DFT results

Task: estimate the rev-vdW-DF2 result for the reaction Mo(N(CH3)2)4(g) + 4 HI(g) → Mo(s) + 2 CH3NCH2(g) + 4 CH3I(g) + 2 NH3(g) (remark: this method missed its lab check, putting depositions too far uphill).
Answer: electronic energy of reaction -0.35 eV, reaction Gibbs energy at 200 °C with all gaseous species at partial pressures of 1 bar -2.65 eV, reaction Gibbs energy at 300 °C with all gaseous species at partial pressures of 1 bar -3.14 eV and reaction Gibbs energy at 400 °C with all gaseous species at partial pressures of 1 bar -3.63 eV

Task: estimate the r²SCAN with half a core hole result for an O atom (neighbours Ga at 1.84 Å (which has 4 O), Ga at 1.93 Å (5 O), Zn at 2.04 Å (5 O)) in non-crystalline In–Ga–Zn oxide with [In]:[Ga]:[Zn] = 1:3:2 (defect-free, quenched sample 1, 1 eV broadening, energy scale calibrated to ZnO's measured peak) (remark: such values missed their lab check; a learned potential made the glass).
Answer: location of the 5th of 6 maxima in the O K-edge absorption cross-section 541.0 eV and location of the 6th of 6 maxima in the O K-edge absorption cross-section 543.2 eV

Q: What does RPBE//rev-vdW-DF2 give for the reaction Mo(OH)* + H* → Mo* + H2O* on Si-terminated Mo3Si(110) (remark: this method puts whole depositions too far uphill)?
A: The energy of reaction with all species adsorbed separately is 0.85 eV.

Q: What does LDA give for a bilayer of α-In2Se3 (fourfold side down) on α-In2Se3 (fourfold side up) in AcBbA AbBcA stacking (at +2% biaxial strain, sites lettered from the bottom, anions in capitals) (remark: not checked against measurements; a layer's own planes slip at some shifts, so it may keep its form only by symmetry)?
A: The E − E(AcBbA BcCaB) is 97.54 meV per unit cell and the interlayer spacing d (between the facing atomic planes) is 3.755 Å.

Q: What does GGA-PBEsol give for substitutional germanium on the gallium site in beta-gallium(III) oxide in C2/m, #12 (tetrahedral Ga site, charge +1)?
A: The smallest eigenvalue of the on-site force-constant matrix of Ge is 28.6 eV/Å², the Ge self-force constant in the principal direction of intermediate stiffness is 35.7 eV/Å² and the on-site force constant of Ge along the stiffest direction is 37.1 eV/Å².

Task: estimate the G₀W₀@r²SCAN + r²SCAN relaxation energies result for substitutional sodium on the boron site in cubic boron arsenide (remark: not converged with the cell's size; may be too deep; not checked against measurements).
Answer: E(0/+) - E_VBM 0.50 eV

Task: estimate the RPBE//rev-vdW-DF2 result for Ta(CH3)2(NH2)Cl2* dissociation to Ta(CH3)2(NH)Cl2* + H* over ε-TaN(10-11) with N termination (remark: a reactant or product has no intact minimum).
Answer: activation barrier relative to the adsorbed reactant 1.32 eV

Task: estimate the r²SCAN result for interstitial titanium diffusion in monoclinic zirconium dioxide (path: the lowest for long-range travel along one line, charge +4) (remark: a rival form or path lies close; it may have changed its form; not checked against measurements).
Answer: E_m(ΔV/V_0 = +1.5%, hydrostatic strain) 2.126 eV, migration energy at +2% biaxial strain in the (001) plane 2.065 eV and diffusion barrier under uniaxial [100] loading, strain +1% 2.211 eV

Task: estimate the HSE06 ΔSCF on r²SCAN geometries result for a nitrogen interstitial defect next to substitutional arsenic on the silicon site in 4H-silicon carbide (4H polytype, charge 0, on the Si site with 4 C at 1.89 to 1.90 Å, atom: As with 4 C at 1.88 to 1.93 Å, part of the defect) (remark: such values missed their lab check).
Answer: As 3d core-level binding energy shift relative to substitutional As on the Si site in charge state +1 -0.79 eV

Task: estimate the LDA result for perovskite SrTiO3 ((110) film at +0.5% biaxial strain, space group Cc) (remark: not checked against measurements; its symmetry isn't settled).
Answer: E(strained) − E(stress-free) 3.0 meV per formula unit and mean in-plane stress (positive for tension) 1.5 GPa

Q: What does r²SCAN ΔSCF on r²SCAN+rVV10 geometries give for a Cl atom (in Cl2Ta; bonded to Ta) of the adsorbed product of the step O-H* + (O)2TaCl3* → (O)3TaCl2* + HCl (earlier: TaCl5 binds at O-H and loses Cl as HCl, then the grafted group loses Cl as HCl to another O-H) on a-SiO2 with OH coverage of 4.1 nm⁻² (coverage 0.69 per nm²) (remark: its lab check passed, but had no case like this; one small patch, and a learned potential made the glass; the surface is metastable, as it has a lower form; the product may have lower forms)?
A: The Cl 2p3/2 BE (vs. E_vac of the adsorbate-free surface, one-point calibration to experiment) is 205.75 eV.

Task: estimate the r²SCAN+rVV10 result for wurtzite-type GaN substituted with magnesium on 6.25% of the cation sites and compensating nitrogen vacancies on 2.08% of the nitrogen sites (stress-free, one quasi-random Ga45Mg3N47 cell, uniform polarization reversal through the layered hexagonal structure).
Answer: cell volume per cation at the saddle point 22.26 Å3, c/a ratio in the transition-state geometry 1.387 and calculated electronic band gap (at the transition state) 0.89 eV

Task: estimate the HSE06 ΔSCF on r²SCAN+rVV10 geometries result for a Si atom (bonded to 3 C and N) of intact adsorbed SiMe3(NMe2) on bare Si(100), with buckled dimers (p(2×2)) (coverage 0.85 per nm²) (remark: not checked against measurements).
Answer: Si 2p3/2 core-level shift (CLS) referenced to Si with one N and 3 C neighbors in the free SiMe3(NMe2) molecule 0.82 eV

Task: estimate the RPBE result for O diffusion in bulk hcp Ru (remark: the same calculation in r2SCAN missed its lab check).
Answer: relative energy of substitutional O, referenced to the most stable O state there 0.17 eV and energy of O in the interstitial position above its ground-state configuration there 0.00 eV

Task: estimate the r²SCAN result for an In atom (with a share of the trapped electrons; neighbours O at 2.18, 2.23, 2.28 and 2.38 Å; nearest metal Zn at 2.57 Å; 1.72 Å from the defect) at an O vacancy holding one H (charge -1; as H on metal; the missing O was bonded to 3 In and 1 Zn; nearest metals In at 1.7 Å, Zn at 2.0 Å, In at 2.5 Å, In at 2.7 Å and In at 2.8 Å) in InGaZnO4 (amorphous, low density, 5.53 g/cm³) (remark: a learned potential made the glass; it may ionize in a larger cell; metals trap two of the electrons, and in HSE06 such forms are almost never as stable as charge +1).
Answer: Δn_s in the atomic sphere relative to the same atom without the defect 0.18

Task: estimate the r²SCAN+rVV10 result for w-AlN:B with B at 4.17% of cation sites ((0001) film at -1% biaxial strain, one quasi-random Al46B2N48 cell).
Answer: volume per cation 20.03 Å3, lattice parameter ratio c/a 1.628, mean dimensionless internal parameter, u 0.3788 and average in-plane stress (positive = tensile, negative = compressive) -5.2 GPa

Q: What does LAK on r²SCAN geometries give for an O atom (bonded to 2 In and 2 Zn at 1.98 to 2.26 Å) in non-crystalline In–Ga–Zn oxide with [In]:[Ga]:[Zn] = 3:1:2 (defect-free, quenched sample 6) (remark: such values missed their lab check; a learned potential made the glass)?
A: The electric quadrupole coupling constant C_Q of the O-17 nucleus is -1.65 MHz.

Q: What does r²SCAN+rVV10 give for a free-standing (100) film of 8 cation layers cut from rock salt (Fm-3m) MgO (2×2 cell, with 4 HF taken up on each face per 35 Å² cell) (remark: not checked against measurements; it may have no barrier to the lower form; sensitive to the arrangement of H; only metastable)?
A: The effective coordination number (ECoN) of cation layer 1 from the higher-vacuum-level surface is 5.2, the effective coordination number (ECoN) of cation layer 2 from the higher-vacuum-level surface is 6.0, the effective coordination number (ECoN) of cation layer 3 from the higher-vacuum-level surface is 6.0, the effective coordination number (ECoN) of cation layer 4 from the higher-vacuum-level surface is 6.0, the effective coordination number (ECoN) of cation layer 5 from the higher-vacuum-level surface is 6.0 and the effective coordination number (ECoN) of cation layer 6 from the higher-vacuum-level surface is 6.0.

Task: estimate the PBEsol (partly with r²SCAN force constants) + T-matrix and Boltzmann transport result for a molybdenum interstitial defect in cubic diamond (carbon) (neutral, 1e20 defects/cm³, 300 K, relaxation-time approximation) (remark: the same calculation in r2SCAN missed its lab check; from a small supercell, whose images affect the defect strongly).
Answer: 50% accumulation frequency of the lattice thermal conductivity 9.5 THz and cutoff phonon mean free path for 50% accumulation of κ_lat 170 nm

Q: What does r²SCAN+rVV10 give for single Cu atom on freestanding monolayer 1H-MoTe2 with an O_Te substitutional defect in the upper face (remark: this method missed its lab check)?
A: The E_sheet + E_free atom − E_sheet+atom at the most stable site is 1.86 eV, the transition-state energy for penetration relative to the free atom is -1.10 eV, the ΔE at the most stable site vs. bulk Cu is 2.28 eV, the formation energy of the pass-through transition state, referenced to bulk Cu is 3.04 eV, the most favourable site energy, adatom on the perfect sheet taken as zero is -0.10 eV and the energy change from an adatom on the pristine sheet to the transition state for crossing the sheet is 0.66 eV.

Q: What does rev-vdW-DF2 give for CCHCH2CHCCHCH2CO* + O* → CCHCH2CHCCCH2CO* + OH* on Ir(111) (remark: not checked against measurements)?
A: The energy of reaction with all species adsorbed separately is 0.20 eV.

Q: What does harmonic transition-state theory on optB88-vdW//rev-vdW-DF2 give for N(CH3)3* → CH3N(CH2)CH3* + H* on Al/Rh-terminated RhAl(110) (remark: the same calculation in rev-vdW-DF2 missed its lab check on barriers)?
A: The log10 of the rate constant of the forward reaction in s⁻¹ at 200 °C is 4.0, the log10 of the rate constant of the forward reaction in s⁻¹ at 300 °C is 5.5, the log10 of the rate constant of the forward reaction in s⁻¹ at 400 °C is 6.5, the base-10 logarithm of the per-site reverse rate constant in s⁻¹ at 300 °C and unit coverages is 5.6 and the common logarithm of the reaction probability per molecule striking the surface from the gas at 300 °C is -2.1.

Task: estimate the r²SCAN+rVV10 with PBEsol's Born charges and ε∞ result for an anatase TiO2 supercell of 8 formula units with 1 Nd and 1 Ta substituting for Ti (lowest arrangement found, stress-free, space group P1, the ideal anatase cell's axes a ≤ b, single domain at 0 K and fixed strain) (remark: this method missed its lab check; the cell is polar, so this may be a frozen ferroelectric's response).
Answer: a-axis relative permittivity between −1 and +1 MV/cm 46.2, polarization change ΔP along a under 1 MV/cm applied in the dielectrically stiffer sense 3.83 μC/cm2, capacitive energy density at an a-axis electric field of 1 MV/cm with the stiffer polarity 1.89 J/cm³, induced dipole moment per unit volume along a at 1 MV/cm (softer bias polarity) 4.17 μC/cm2 and ESD at 1 MV/cm along a (softer bias polarity) 2.12 J/cm³

Q: What does r²SCAN+rVV10 give for GaCl3/NH-terminated TiN(111), NH filling the next N layer (coverage 1.08 per nm², intact) (remark: an idealized termination)?
A: The adsorbate net charge from Bader analysis is -0.21 e and the Δφ upon adsorption is 2.43 eV.